Calculated properties

formula	space group	system	theory	remark	defect bond length d_B-H from a single-k-point calculation in the 64-site supercell [Å]
cubic indium phosphide	F-43m	complex formed by a B-for-In substitution and H in an interstitial position, charge -1, C3v symmetry	HSE06 at r2SCAN's lattice	the defect has a further local mode, which wasn't calculated	1.212